Simulation summary

α-cristobalite SiO$_{2}$(101) surface with 4.9 single silanol groups per nm², C atom (in C4H11N2, which has no bond to the surface; bonded to 3 H and C) of reacted N,N'-dimethylacetamidine (turned into C4H11N2 (with H from the slab, with no bond to the surface)), coverage 0.61 per nm² by HSE06 ΔSCF on r2SCAN+rVV10 geometries (remark: its lab check passed, but had no case like this; other products may be lower) => core-level C 1s binding energy (from the vacuum level of the adsorbate-free surface, calibrated to one measured line) 291.71 eV
(2×2)-O_hcp/Ru(0001) at θ_O = 0.25, C atom (bonded to H and 2 C; one of 5 alike) of intact adsorbed PhSH, coverage 0.99 per nm² by RPBE ΔSCF on r2SCAN+rVV10 geometries (remark: its lab check passed, but had no case like this; at best metastable, as a reacted form is lower) => core-level C 1s binding energy (from the Fermi level, calibrated to one measured line) 284.35 eV
clean Mo(110) surface, C atom (in C11H13Hf; bonded to 2 C and Hf, and to 2 Mo of the surface) of reacted HfCp2Me2 (split into C11H13Hf (on Mo) and CH3 (on Mo)), coverage 0.89 per nm² by r2SCAN ΔSCF on r2SCAN+rVV10 geometries (remark: its lab check passed, but had no case like this; other products may be lower) => core-level C 1s binding energy (from the Fermi level, calibrated to one measured line) 284.12 eV
monoclinic HfO$_{2}$($\bar{1}$11) fluorinated to 18.3 F atoms/nm², C atom (bonded to 2 O and C) of intact adsorbed acetic acid, coverage 0.76 per nm² by PBEsol ΔSCF on r2SCAN+rVV10 geometries (remark: its lab check passed, but had no case like this; the surface is metastable, as it has a lower form; a bond of the surface opens; less sure, as electrons probably drifted into a level that the hole pulls down) => core-level C 1s binding energy (from the vacuum level of the adsorbate-free surface, calibrated to one measured line) 296.12 eV
am-Al$_{2}$O$_{3}$ with a surface F concentration of 7.2 at./nm², C atom (bonded to 3 H and N; one of 6 alike) of intact adsorbed SiH(NMe2)3, coverage 0.90 per nm² by PBEsol ΔSCF on r2SCAN+rVV10 geometries (remark: its lab check passed, but had no case like this; one small patch, and a learned potential made the glass; the surface is metastable, as it has a lower form) => core-level C 1s binding energy (from the vacuum level of the adsorbate-free surface, calibrated to one measured line) 291.98 eV
clean Ir(111) surface, C atom (bonded to O and Mo, and to Ir of the surface; one of 3 alike) of intact adsorbed Mo(CO)6, coverage 0.98 per nm² by RPBE ΔSCF on r2SCAN+rVV10 geometries (remark: its lab check passed, but had no case like this; at best metastable, as a reacted form is lower) => core-level C 1s binding energy (from the Fermi level, calibrated to one measured line) 285.78 eV
Si(111) with CH$_{3}$ chemisorbed on all top-layer Si atoms, one per atom, surface C atom (bonded to 3 H, and to C of the adsorbate; 2.1 Å above the adsorbate-free surface's top heavy atom) beside reacted CO2 (turned into C2H3O2 (with CH3 from the slab, on Si)), coverage 0.87 per nm² by HSE06 ΔSCF on r2SCAN+rVV10 geometries (remark: other products may be lower) => core-level C 1s binding energy (from the vacuum level of the adsorbate-free surface, calibrated to one measured line) 289.80 eV